Simulation summary

W2ReMoS7Se (No. 6) was studied in PBE+D3(BJ), where its ΔHf equals -0.78 eV per atom.

Within PBE, ScInGa2O6 (Cm) (remark: doubtful: it includes the strain energy of another functional's geometry) is found to have a ΔHf of -2.16 eV per atom.